beta-trisilicon tetranitride (P63/m, #176) (+3% isotropic strain within the (11-20) plane) was studied in hybrid DFT (HSE06), where its calculated bandgap energy equals 5.17 eV. In the lab, unstrained Si3N4 (amorphous) shows a band gap of 5.0 eV (298 K).